Computed values

At the GGA-PBE level, a sheet of AlInGa10Te10Se2 shows an enthalpy of mixing from the two-dimensional end members InGa5Te5Se and AlGa5Te5Se of the same structure type of 0.009 meV per atom.